Si diffusion along the Σ7 (321)[-111] symmetric tilt grain boundary in bcc Mo by PBEsol (remark: the same calculation in r2SCAN missed its lab check) => migration energy of the Si–vacancy pair on Mo sites along [-111] 1.69 eV, migration energy of the Si–vacancy pair on Mo sites along [1-45] 2.58 eV, barrier to silicon migration by an interstitial or interstitialcy mechanism along [-111] 0.29 eV, barrier to silicon migration by an interstitial or interstitialcy mechanism along [1-45] 3.14 eV